{"compound": "gaseous TeH(hmds)", "system": "name: (bis(trimethylsilyl)amido)hydridotellurium", "method": "binary-encounter-Bethe (BEB) theory on Hartree-Fock orbitals with an ωB97M-V threshold", "remark": "not checked against measurements", "electron energy at the ionization cross section maximum [eV]": 68}
{"compound": "parallel bilayer of CdI2-type ZnBr2 on SnSe2 sliding from AbC AbC to AbC BcA stacking", "system": "bottom-up stacking notation, uppercase anions, strained into a commensurate 1×1 cell", "method": "r2SCAN+rVV10", "remark": "not checked against measurements; rough, as the fitted sliding curve is poor; the shear stress is rough", "peak interlayer shear stress out of AbC AbC stacking [MPa]": 257}
{"compound": "Ag(111) (clean surface)", "system": "C atom (in C2H5Zn; bonded to 2 H, C and Zn) of the adsorbed product of the step ZnEt2 → ZnEt* + Et*, coverage = 0.87/nm2", "method": "r2SCAN on r2SCAN+rVV10 geometries", "remark": "the product may have lower forms", "ground-state q_Bader(C) [e]": -0.30, "Bader charge on C in the core-hole state, including the charge of the hole [e]": -1.12, "adsorbate Bader electron gain in the core-hole state (overstates charge transfer)": 0.72}
{"compound": "BiSbTe3", "space_group": "P2/m", "system": "Bi-site Ni (NiBi), ordered alloy", "method": "hybrid DFT (HSE06)", "remark": "a further charge may be stable; this method missed its lab check", "highest stable charge q [e]": 0.00}
{"compound": "hydroxylated bixbyite Y2O3(111) surface with 3.1 bridging OH groups per nm²", "system": "surface O atom (bonded to 3 Y, and to Zn of the adsorbate; 0.4 Å below the adsorbate-free surface's top heavy atom) beside the adsorbed product of the step O-H* + ZnEt2 → O-ZnEt* + C2H6, coverage = 0.52/nm2", "method": "HSE06 ΔSCF on r2SCAN+rVV10 geometries", "remark": "its lab check passed, but had no case like this; the product may have lower forms", "EB(O 1s) (adsorbate-free surface E_vac = 0, calibrated to one experimental line) [eV]": 532.89, "binding energy offset of the oxygen 1s photoemission peak from the substrate's own peak [eV]": 0.09}
{"compound": "amorphous SiBCN with 8% H (modelled as Si28B24N54C8H10)", "system": "reaction Si-N + HBr → Si-Br + H-N of one molecule with one Si-N bond, lowest found in a search over such bonds", "method": "rev-vdW-DF2 on r2SCAN+rVV10 geometries", "remark": "barely checked against measurements; the glass is a bond-switching model; this glass's gap and easiest reactions may be those of defects; probably about 0.2 eV too low, to judge by coupled cluster on molecules; the molecule may have easier ways to react; may be too high, as the bonds picked for it gave no value; the attacked bond doesn't fully break", "relative TS energy ΔETS (w.r.t. the gas-phase reactant and guest-free glass) [eV]": 6.38}
{"compound": "hexagonal lanthanum sesquioxide", "space_group": "P-3m1", "system": "Y-Zr pair (YLa–ZrLa), charge 0, spin 1/2, about Cs symmetry, nucleus: Y with 6 O at 2.25 to 2.41 Å, part of the defect, 3.95 Å from the atom with the most spin", "method": "PBEsol on HSE06 geometries", "remark": "this charge is never the stable one", "atomic spin population (Voronoi partitioning) [electrons]": 0.005}
{"compound": "reaction SiH2I2* → SiHI2* + H* on Si-terminated PtSi(011) (axes b < a < c) precovered with 3.8 CH3 per nm²", "system": "1.58 nm² surface supercell", "method": "r2SCAN+rVV10//rev-vdW-DF2", "remark": "not checked against measurements", "ΔrE for separately adsorbed species [eV]": -1.65}